Relaxed structures from a DFT study of an extra Ar atom in amorphous Ta36Si14N50

They can include metastable forms, forms that only their symmetry keeps from distorting, and reference structures, such as a clean host or a free molecule. Many lattices were held, and may come from another functional. Learned potentials proposed many of the starting structures, and made any amorphous part.

A cell of the glass with one added Ar atom (1 Ar, 56 N, 16 Si and 40 Ta atoms), relaxed in r2SCAN:
113
Lattice="11.0577 0.0484 -0.0249 0.0486 11.1863 -0.1734 -0.0242 -0.1724 11.2624" pbc="T T T"
Ta 2.796 10.581 -0.166
Si 7.671 10.639 -0.014
N 1.938 3.917 0.071
N 4.28 5.94 0.102
N 8.02 6.052 0.133
N 10.224 1.597 0.156
N 1.9 1.256 0.294
Ta 10.255 10.519 0.35
Ta 6.004 1.575 0.351
Ta 9.745 7.389 0.433
N 3.682 8.707 0.523
N 7.347 3.11 0.807
N 1.201 9.776 0.873
Si 2.617 2.687 1.028
N 4.366 2.721 1.151
Si 8.063 4.648 1.152
Ta 5.307 10.107 1.15
Ar 1.255 6.003 1.405
N 6.261 8.212 1.525
N 9.683 4.037 1.566
Ta 4.588 7.198 1.682
Ta 8.903 1.894 1.905
N 9.952 8.981 1.909
N 3.484 10.984 1.9
Ta 5.217 4.305 2.134
Ta 7.864 9.199 2.209
Ta 2.598 9 2.309
Ta 1.408 0.369 2.443
N 7.055 5.232 2.47
Si 6.771 0.512 2.647
N 2.334 2.294 2.714
N 9.851 6.495 2.738
N 3.975 5.587 2.834
Si 10.206 10.837 2.801
Ta 4.401 1.337 3.027
Si 10.266 4.85 3.023
N 10.652 1.589 3.1
N 1.307 7.816 3.194
Si 10.672 7.962 3.152
N 7.849 8.083 3.845
N 8.104 2.555 3.86
N 5.167 3.359 3.861
N 0.632 4.379 3.861
Ta 7.92 6.128 3.972
Ta 2.818 6.709 4.037
Si 4.243 8.786 4.207
Ta 0.984 2.446 4.326
N 1.793 0.412 4.535
N 10.339 8.724 4.638
Ta 9.266 1.086 4.777
Si 8.897 3.822 4.836
N 4.555 0.898 5.043
Ta 6.419 2.032 5.158
Si 4.995 4.479 5.163
N 6.285 5.721 5.153
Ta 0.36 10.39 5.173
N 7.354 0.1 5.302
Ta 8.408 9.404 5.373
N 10.214 2.839 5.61
N 3.745 5.524 5.581
N 1.405 6.521 5.631
Ta 5.522 10.52 5.858
N 6.557 8.676 6.001
Ta 0.545 4.513 6.054
Ta 5.247 7.211 6.125
N 1.813 2.715 6.232
N 9.7 11.033 6.191
Ta 2.666 0.853 6.345
Ta 10.927 7.749 6.327
N 5.373 3.412 6.468
Ta 7.279 4.535 6.725
Si 2.673 6.137 6.754
N 7.861 2.6 7.018
Si 9.537 5.662 7.002
N 1.299 10.848 7.031
N 9.148 8.465 7.078
N 3.969 10.486 7.093
Ta 7.877 0.613 7.415
N 3.55 7.425 7.449
Ta 2.518 9.186 7.545
N 1.777 5.05 7.666
Ta 9.769 3.092 7.873
Ta 10.418 10.155 7.949
Ta 7.337 8.739 7.973
N 6.442 10.577 7.964
N 0.63 8.142 8.13
N 3.557 1.76 8.151
Ta 1.994 3.148 8.288
Si 6.281 6.406 8.4
Ta 5.183 3.321 8.479
N 9.341 0.798 8.717
Ta 4.823 0.386 8.943
N 6.573 4.727 8.895
Ta 0.328 5.936 8.897
N 0.473 2.259 9.242
N 3.619 4.159 9.236
Ta 8.572 5.385 9.348
N 5.693 7.795 9.348
N 2.867 9.284 9.426
N 6.158 1.842 9.482
N 8.94 3.451 9.833
N 0.471 10.572 9.823
Si 9.1 8.836 9.874
N 2.06 6.493 10.061
Ta 3.835 7.53 10.086
Ta 0.938 8.527 10.098
Ta 8.361 1.626 10.349
Si 0.525 1.019 10.432
Si 2.911 4.986 10.571
N 10.41 5.59 10.591
Ta 10.828 3.69 10.728
N 4.657 -0.069 10.844
Ta 7.1 7.645 10.896

A cell of the glass with one added Ar atom (1 Ar, 56 N, 16 Si and 40 Ta atoms), relaxed in r2SCAN:
113
Lattice="10.7636 0.2143 0.0063 0.2083 11.085 0.1058 0.0055 0.1071 11.3319" pbc="T T T"
N 2.942 5.892 0.107
N 0.565 8.486 0.126
N 4.664 3.747 0.191
Ta 1.283 4.822 0.2
Si 8.185 5.701 0.156
N 0.189 1.334 0.27
N 5.538 0.995 0.545
Ta 2.197 1.845 0.491
Ta 4.483 7.166 0.45
N 2.52 10.68 0.663
Ta 9.251 8.3 0.914
N 9.236 10.405 0.864
Ta 0.528 10.371 0.969
Si 8.257 2.162 1.544
N 1.298 3.377 1.632
Si 9.965 5.924 1.687
Si 4.71 4.251 1.827
Ta 6.221 9.024 1.82
N 5.38 5.832 1.867
N 3.066 7.989 1.908
Ta 1.019 7.539 2.129
N 4.598 10.184 2.121
N 3.404 1.622 2.165
Si 2.894 9.737 2.206
Ta 7.267 6.568 2.325
Ta 10.62 2.191 2.447
Ta 5.434 0.775 2.539
N 8.084 8.6 2.691
Ta 8.902 10.861 2.837
N 5.529 3.116 2.91
N 3.41 4.697 2.967
Si 7.245 3.261 3.158
Ta 3.979 6.758 3.211
Si 2.238 1.058 3.311
Ta 1.26 4.663 3.256
Si 8.947 4.775 3.467
N 5.681 7.903 3.82
Ta 9.632 7.847 3.919
Ta 0.888 10.212 3.86
N 10.1 0.926 4.001
N 7.127 0.47 4.121
N 10.166 3.698 4.074
N 1.909 2.64 4.164
Ta 3.89 3.076 4.287
N 8.522 6.185 4.371
Ta 7.116 9.399 4.471
N 4.418 1.123 4.558
N 9.392 9.752 4.588
Ar 5.992 5.354 4.665
Ta 8.611 1.923 4.931
Ta 1.554 7.241 5.05
N 1.567 5.154 5.232
N 3.62 7.001 5.244
Si 4.993 8.022 5.501
N 1.865 9.406 5.514
N 5.242 9.755 5.639
Ta 0.854 3.251 5.773
Ta 6.085 0.555 5.934
N 10.482 7.622 5.904
Ta 3.382 10.958 5.857
N 4.203 3.916 5.979
N 7.039 2.345 6.427
Ta 8.774 6.249 6.417
N 1.837 1.266 6.497
N 10.016 2.25 6.544
Ta 9.335 9.405 6.548
N 7.268 4.972 6.883
Ta 2.893 5.509 6.852
N 8.134 11.003 7.126
N 10.13 4.954 7.17
N 5.361 7.482 7.153
Ta 6.784 9.128 7.213
Si 0.339 0.915 7.286
N 4.388 0.963 7.327
Ta 5.678 3.637 7.305
Si 1.605 9.321 7.27
Ta 8.535 3.443 7.538
N 2.021 3.691 7.49
N 10.918 10.555 7.503
N 3.237 9.722 7.584
Ta 0.393 6.701 7.876
Ta 6.465 6.248 8.245
Ta 2.872 1.981 8.338
Si 7.982 1.025 8.367
Si 8.596 7.749 8.507
N 2.913 6.498 8.617
Si 5.43 10.927 8.581
N 1.123 8.482 8.7
Ta 4.347 8.568 8.729
N 0.825 1.471 8.846
N 4.373 3.328 8.81
Ta 0.572 4.106 8.835
N 6.944 3.792 9.108
N 6.462 0.838 9.256
N 9.641 3.326 9.55
Ta 10.393 9.727 9.615
N 9.116 0.505 9.65
Ta 3.983 5.145 9.791
N 0.497 5.889 9.818
Si 10.313 1.736 10.016
N 5.437 6.581 10.021
N 8.9 8.595 10.147
N 3.576 1.332 10.213
N 1.979 3.504 10.292
Si 8.162 3.809 10.348
Ta 1.862 7.454 10.322
Ta 5.499 2.525 10.393
Ta 6.981 7.921 10.538
N 3.576 8.735 10.566
Ta 7.371 0.253 11.234
N 6.31 9.802 11.155
Ta 4.386 10.683 11.159
N 7.609 2.466 11.258

A cell of the glass with one added Ar atom (1 Ar, 56 N, 16 Si and 40 Ta atoms), relaxed in r2SCAN:
113
Lattice="10.9999 0.1486 -0.1137 0.1466 11.0751 -0.1838 -0.1111 -0.1854 11.3589" pbc="T T T"
N 8.313 6.008 -0.122
Ta 6.256 6.258 -0.147
Si 10.17 2.516 -0.043
N 5.075 2.169 0.178
N 0.892 2.586 0.227
N 9.7 9.592 0.295
N 7.539 0.273 0.395
Si 2.177 3.81 0.356
N 4.568 5.132 0.473
N 1.641 5.415 0.493
Ta 0.593 8.718 0.613
Ta 5.933 9.27 0.666
Ta 8.699 7.791 0.767
N 2.796 0.476 1.018
Si 6.289 1.254 1.052
Ta 8.239 4.2 1.081
Ta 3.559 6.84 1.228
Ta 9.582 0.304 1.55
N 9.394 2.411 1.508
N 4.226 8.721 1.571
N 2.991 3.343 1.87
Ta 5.08 3.884 1.873
N 9.832 4.863 1.899
N 6.714 5.274 1.872
N 1.78 7.723 1.894
N 5.442 0.058 2.031
N 6.84 2.6 2.042
Ta 0.325 6.035 2.033
N 7.416 8.886 2.071
Ta 1.672 1.849 2.338
N 10.002 7.672 2.311
Ta 3.747 10.376 2.513
Ta 6.902 7.052 2.918
Si 0.613 10.33 2.855
N 8.177 0.258 3.024
Ta 10.455 3.327 3.103
Ta 6.636 10.272 3.414
N 1.905 0.125 3.473
Si 7.469 1.871 3.546
Si 4.53 5.884 3.562
Ta 2.238 7.15 3.831
Ta 2.468 4.24 3.85
N 5.965 8.455 4.165
N 3.116 8.948 4.221
N 9.027 2.274 4.315
N 1.209 2.474 4.289
Ta 9.992 7.851 4.306
N 4.685 11.031 4.256
N 8.171 6.644 4.441
N 0.226 9.497 4.359
Ta 9.598 10.971 4.386
N 3.897 2.547 4.602
Si 0.252 5.459 4.598
Si 5.906 4.308 5.136
Ta 2.744 1.045 5.189
Ta 5.616 1.557 5.302
N 8.857 9.235 5.468
Ta 4.722 9.33 5.537
Ta 7.186 7.907 5.78
Ta 1.607 9.025 5.804
Si 9.023 2.276 6.043
Ta 3.968 6.113 5.951
Ta 0.825 3.423 6.112
N 2.497 4.621 6.077
Ta 9.098 5.654 6.154
N 2.329 7.249 6.194
N 9.987 0.837 6.335
N 7.095 4.866 6.344
Ta 7.736 10.707 6.513
N 7.456 1.793 6.559
N 5.308 7.522 6.646
N 2.972 10.35 6.551
N 5.776 10.978 6.637
Ta 4.027 3.356 6.677
N 9.774 3.658 6.689
N 2.293 1.97 7.007
Ta 9.859 8.317 7.204
Ta 1.273 5.974 7.405
N 8.008 7.11 7.468
N 0.454 9.51 7.501
Ta 6.551 3.303 7.646
Si 10.404 0.055 7.838
Ta 4.04 0.634 7.768
N 10.326 6.358 7.765
Ta 6.138 6.091 7.998
N 1.017 4.072 8.128
N 9.058 10.356 8.142
N 4.722 2.53 8.451
Ta 2.156 9.887 8.7
Ta 10.071 4.256 8.796
Ta 1.71 2.368 8.928
N 0.436 0.803 8.954
N 3.542 8.51 9.095
Si 4.952 9.531 9.157
Ar 6.985 1.172 9.334
N 1.776 6.411 9.285
Ta 8.822 6.559 9.311
N 4.687 5.937 9.463
N 2.851 0.642 9.694
Si 7.524 4.303 9.739
Si 6.879 8.258 9.833
Si 3.314 6.998 9.923
Ta 4.826 3.894 9.976
N 2.864 3.383 10.234
Ta 8.59 10.213 10.226
Si 0.605 5.7 10.416
N 1.237 9.329 10.377
N 9.096 3.451 10.458
N 4.986 10.367 10.668
N 9.972 0.658 10.894
Ta 1.034 0.258 11.03
Si 3.869 0.651 11.143
N 10.551 7.047 11.059

A cell of the glass after its guest was taken out (56 N, 16 Si and 40 Ta atoms), relaxed in r2SCAN:
112
Lattice="10.9999 0.1486 -0.1137 0.1466 11.0751 -0.1838 -0.1111 -0.1854 11.3589" pbc="T T T"
Ta 6.258 6.241 -0.153
N 8.31 6.016 -0.093
Si 10.196 2.53 -0.028
N 7.542 0.552 0.129
N 5.04 2.185 0.158
N 0.913 2.599 0.226
Si 2.192 3.822 0.347
N 9.641 9.646 0.297
N 4.568 5.124 0.474
N 1.635 5.428 0.491
Ta 0.547 8.736 0.613
Ta 8.666 7.827 0.749
Ta 5.811 9.166 0.659
N 2.802 0.485 1.023
Si 6.281 1.296 0.988
Ta 8.232 4.206 1.094
Ta 3.524 6.823 1.218
N 9.407 2.429 1.518
Ta 9.62 0.336 1.552
N 4.146 8.711 1.601
N 5.629 11.109 1.774
N 2.989 3.356 1.876
Ta 5.073 3.89 1.881
N 9.818 4.87 1.931
N 6.711 5.278 1.894
N 1.738 7.731 1.883
N 6.824 2.606 2.033
Ta 0.297 6.045 2.033
N 7.347 8.885 2.021
Ta 1.669 1.861 2.344
N 9.946 7.677 2.307
Ta 3.743 10.402 2.514
Ta 6.908 7.055 2.937
Si 0.609 10.333 2.871
N 8.164 0.262 2.962
Ta 10.454 3.332 3.121
Ta 6.632 10.268 3.38
N 1.901 0.131 3.48
Si 7.458 1.859 3.525
Si 4.527 5.9 3.558
Ta 2.22 7.165 3.824
Ta 2.468 4.249 3.856
N 5.977 8.46 4.176
N 3.107 8.954 4.229
N 4.695 11.039 4.235
N 9.006 2.26 4.315
N 1.216 2.477 4.295
Ta 9.976 7.849 4.312
N 0.215 9.49 4.367
Ta 9.561 10.944 4.373
N 8.167 6.633 4.471
N 3.91 2.56 4.624
Si 0.258 5.47 4.602
Ta 2.751 1.05 5.191
Si 5.916 4.291 5.171
Ta 5.619 1.549 5.301
N 8.874 9.225 5.544
Ta 4.721 9.333 5.535
Ta 7.188 7.902 5.799
Ta 1.602 9.023 5.816
Ta 3.968 6.108 5.948
Si 9.041 2.256 6.043
Ta 0.835 3.42 6.118
N 2.507 4.614 6.077
Ta 9.104 5.634 6.167
N 2.333 7.248 6.196
N 10.027 0.834 6.301
N 7.116 4.827 6.38
Ta 7.728 10.705 6.54
N 7.479 1.751 6.607
N 2.972 10.346 6.56
N 5.775 10.975 6.624
Ta 4.04 3.349 6.703
N 9.783 3.646 6.688
N 5.317 7.503 6.654
N 2.315 1.968 7.019
Ta 9.864 8.295 7.226
Ta 1.273 5.975 7.405
N 8.006 7.086 7.481
N 0.431 9.514 7.517
Ta 6.579 3.237 7.659
Si 10.411 0.082 7.823
Ta 4.06 0.622 7.778
N 10.329 6.337 7.774
Ta 6.136 6.047 7.996
N 1.027 4.067 8.137
N 9.025 10.484 8.162
N 4.814 2.455 8.473
Ta 2.148 9.869 8.711
Ta 10.08 4.243 8.803
N 0.452 0.805 8.948
Ta 1.724 2.364 8.922
N 3.562 8.502 9.081
Si 4.978 9.529 9.148
N 1.781 6.421 9.283
Ta 8.817 6.514 9.323
N 4.7 5.9 9.46
N 2.864 0.628 9.687
Si 7.539 4.182 9.748
Si 6.907 8.257 9.84
Si 3.34 6.984 9.908
Ta 4.863 3.831 9.995
N 2.881 3.383 10.223
Ta 8.581 10.336 10.193
Si 0.601 5.723 10.411
N 1.234 9.32 10.386
N 9.132 3.472 10.484
N 4.973 10.331 10.677
N 10.029 0.673 10.905
Ta 1.06 0.261 11.031
N 10.527 7.068 11.035
Si 3.875 0.636 11.139

A cell of the glass after its guest was taken out (56 N, 16 Si and 40 Ta atoms), relaxed in r2SCAN:
112
Lattice="10.9999 0.1486 -0.1137 0.1466 11.0751 -0.1838 -0.1111 -0.1854 11.3589" pbc="T T T"
N 8.381 6.014 -0.074
Si 10.195 2.508 0.04
N 7.589 0.605 0.196
N 5.038 2.146 0.198
N 0.892 2.58 0.34
Si 2.102 3.825 0.347
N 4.58 5.162 0.379
N 1.441 5.389 0.36
N 9.658 9.653 0.376
Ta 0.566 8.774 0.599
Ta 5.847 9.098 0.677
Ta 8.672 7.838 0.777
Si 6.294 1.283 1.049
N 2.812 0.516 1.055
Ta 8.239 4.223 1.101
Ta 3.533 6.876 1.133
N 4.109 8.722 1.546
Ta 9.607 0.367 1.592
N 9.402 2.465 1.564
Ta 5.052 3.902 1.773
N 1.723 7.663 1.829
N 5.665 11.065 1.821
N 2.944 3.453 1.883
N 6.673 5.278 1.898
N 9.758 4.921 1.99
N 6.786 2.642 2.06
Ta 0.31 6.052 2.094
N 7.317 8.832 2.066
Ta 1.625 1.94 2.407
N 9.939 7.666 2.367
Ta 3.715 10.408 2.48
N 8.132 0.357 2.95
Si 0.627 10.376 2.854
Ta 6.912 6.991 2.992
Ta 10.406 3.397 3.173
Si 4.502 5.897 3.447
N 1.897 0.212 3.495
Ta 6.649 10.227 3.468
Si 7.405 1.916 3.551
Ta 2.487 4.244 3.88
Ta 2.226 7.158 3.854
N 2.976 9.015 3.999
N 5.934 8.443 4.178
N 4.673 10.895 4.238
N 8.969 2.337 4.319
Ta 9.556 11.066 4.336
N 1.153 2.591 4.368
Ta 9.98 7.94 4.355
N 0.16 9.609 4.374
N 3.916 2.485 4.614
Si 0.216 5.514 4.632
N 8.108 6.733 4.633
N 8.411 9.579 4.772
Ta 2.768 0.942 5.235
Ta 5.637 1.406 5.336
Si 6.014 4.203 5.39
Ta 4.406 8.975 5.471
Ta 1.5 9.135 5.82
Ta 4.043 6.05 5.862
Ta 7.285 8.173 5.888
Si 9.07 2.308 6.033
N 2.707 7.576 6.068
N 10.149 0.968 6.284
Ta 0.8 3.517 6.276
Ta 9.127 5.718 6.27
N 5.921 10.3 6.3
N 2.524 4.763 6.389
N 7.543 1.682 6.514
Ta 3.898 3.294 6.562
N 7.253 4.613 6.557
N 5.449 7.391 6.6
N 3.043 10.401 6.554
N 9.739 3.724 6.7
N 2.149 2.022 6.798
Ta 1.266 6.364 7.048
Ta 9.727 8.479 7.347
Ta 7.422 11.036 7.284
N 7.993 7.053 7.503
N 0.441 9.606 7.509
N 10.427 6.649 7.726
Si 10.515 0.217 7.809
Ta 4.479 0.4 7.839
Ta 6.365 2.856 7.761
Ta 6.226 5.905 7.86
N 9.173 10.62 8.27
N 4.383 2.429 8.402
N 0.794 3.652 8.455
Ta 2.168 9.874 8.725
Ta 2.141 2.219 8.833
Ta 9.936 3.961 8.79
N 0.676 0.78 8.949
N 3.624 8.459 9.034
N 1.808 6.364 9.061
Si 5.063 9.425 9.2
N 4.735 5.821 9.33
Ta 8.967 6.439 9.335
N 2.997 0.515 9.716
Si 7.428 3.994 9.681
Si 3.364 6.904 9.769
Si 7.043 8.249 9.847
Ta 4.808 3.812 9.985
N 2.868 3.372 10.289
Si 0.61 5.857 10.251
Ta 8.608 10.383 10.261
N 1.301 9.301 10.368
N 9.074 3.401 10.534
N 5.03 10.268 10.72
N 10.516 7.18 10.848
N 10.066 0.673 10.931
Ta 1.087 0.243 11.075
Ta 6.21 6.025 11.134
Si 3.925 0.569 11.191
